Simulation summary

Ir$_{3}$Ni$_{5}$Si$_{8}$ (space group Cm), neutral V$_{Ir}$ (6-fold site), 32-atom host supercell
functional: DFT-r2SCAN
density of states within about 0.4 eV of the Fermi level: 0.232 states/eV per atom

Zr$_{2}$FePd$_{9}$ (space group P4/mmm), neutral C$_{i}$, 24-atom host supercell
functional: DFT-PBEsol
remark: doubtful: the average over energy may be far from the value at the Fermi level itself, and can even change the other way
density of states within about 0.4 eV of the Fermi level: 0.454 states/eV per atom

RhNi$_{4}$CuAl$_{6}$ (space group Amm2), neutral V$_{Ni}$ (site 4 of 4), 24-atom host supercell
functional: DFT-HSE06
density of states within about 0.4 eV of the Fermi level: 0.276 states/eV per atom

Hf$_{3}$Cu$_{4}$Si$_{2}$ (space group P$\bar{6}$2m)
functional: HISS
density of states within about 0.4 eV of the Fermi level: 0.242 states/eV per atom

CaRhZn (space group Pnma)
functional: r2SCAN+rVV10
density of states within about 0.4 eV of the Fermi level: 0.406 states/eV per atom

Zn$_{7}$Ga$_{3}$ (space group P$\bar{1}$), neutral V$_{Zn}$ (site 3 of 4), 30-atom host supercell
functional: N12
density of states within about 0.4 eV of the Fermi level: 0.285 states/eV per atom

TiNi$_{2}$Si$_{2}$ (space group I4/mmm), Al$_{Si}$, x_Al = 25%
functional: SCAN+rVV10
density of states within about 0.4 eV of the Fermi level: 0.702 states/eV per atom

V$_{9}$W$_{4}$ (space group R$\bar{3}$m), neutral v$_{W}$ (16-fold site), 52-atom host supercell
functional: DFT-r2SCAN
density of states within about 0.4 eV of the Fermi level: 0.899 states/eV per atom

A15 Mo$_{3}$Pt, Fe$_{Mo}$, site fraction 1/24
functional: MS0
density of states within about 0.4 eV of the Fermi level: 0.957 states/eV per atom
spin polarisation near the Fermi level: -1.96 %
net spin moment of the cell: 1.562 μB
largest spin moment on one atom: 2.311 μB

CoCuAl$_{4}$ (space group P3m1), Si$_{Al}$ (next to 9 Al and 3 Cu), site fraction 1/16
functional: HISS
density of states within about 0.4 eV of the Fermi level: 0.301 states/eV per atom
spin polarisation near the Fermi level: -8.86 %
net spin moment of the cell: 7.572 μB
largest spin moment on one atom: 1.900 μB

Zn$_{13}$Al$_{2}$ (space group R$\bar{3}$m), neutral H$_{i}$, 30-atom host supercell
functional: DFT-HSE06
density of states within about 0.4 eV of the Fermi level: 0.220 states/eV per atom

Y$_{2}$RuNi$_{3}$P$_{4}$ (space group P$\bar{4}$m2), Sb$_{P}$ (site 2 of 3), site fraction 1/16
functional: DFT-r2SCAN
density of states within about 0.4 eV of the Fermi level: 0.432 states/eV per atom

CaPt$_{2}$ZnSi (space group P4/nmm), neutral Pt$_{Si}$, 30-atom host supercell
functional: SOGGA
density of states within about 0.4 eV of the Fermi level: 0.433 states/eV per atom

TaNb$_{2}$CN$_{2}$ (space group P3m1), neutral V$_{Nb}$ (site 1 of 4), 48-atom host supercell
functional: r2SCAN-L
density of states within about 0.4 eV of the Fermi level: 0.318 states/eV per atom

Ca5Cu2Cd (space group Fmmm)
functional: r2SCAN-L
density of states within about 0.4 eV of the Fermi level: 0.695 states/eV per atom

Zr$_{5}$RuSb$_{3}$ (space group P6$_{3}$/mcm)
functional: rev-vdW-DF2
density of states within about 0.4 eV of the Fermi level: 0.779 states/eV per atom

Ca$_{6}$AuAg (space group I4/mmm), neutral H$_{i}$, 32-atom host supercell
functional: r2SCAN+SOC
density of states within about 0.4 eV of the Fermi level: 0.798 states/eV per atom

W$_{3}$Mo$_{5}$ (space group Im$\bar{3}$m), Pb$_{Mo}$ (next to 8 Mo), site fraction 1/20
functional: rev-vdW-DF2
density of states within about 0.4 eV of the Fermi level: 0.559 states/eV per atom

1T-tantalum disulfide, Se$_{Ta}$, site fraction 1/9
functional: DFT-PBEsol
density of states within about 0.4 eV of the Fermi level: 0.394 states/eV per atom

Sr$_{2}$Pd$_{2}$Ag (space group P4/mbm)
functional: DFT-HSE06
density of states within about 0.4 eV of the Fermi level: 0.383 states/eV per atom

TaIr (space group Pmma), Cd$_{Ir}$ (site 2 of 2), site fraction 1/12
functional: DFT-HSE06
density of states within about 0.4 eV of the Fermi level: 0.609 states/eV per atom

HfZr$_{3}$Bi$_{4}$ (space group Pmmn), neutral V$_{Zr}$ (next to 6 Bi, 1 Hf and 3 Zr), 32-atom host supercell
functional: r2SCAN+SOC
density of states within about 0.4 eV of the Fermi level: 0.595 states/eV per atom

PtPd$_{3}$P (space group C2/m)
functional: DFT-HSE06
density of states within about 0.4 eV of the Fermi level: 0.321 states/eV per atom

La$_{3}$Ir$_{2}$ (space group R$\bar{3}$)
functional: DFT-r2SCAN
density of states within about 0.4 eV of the Fermi level: 0.779 states/eV per atom